Computed values

GaF3(01-12) at its sixfold site, reaction Ga* + 3 F* + 3 HBr(g) → Ga vacancy + GaBr3(g) + 3 HF(g) at a top Ga atom (originally bonded to 6 F), 2.01 nm² cell by HSE06-D3(BJ)//r2SCAN+rVV10 (remark: r2SCAN+rVV10 missed its lab check on which materials etch) -> ΔE_overall per atom removed 2.29 eV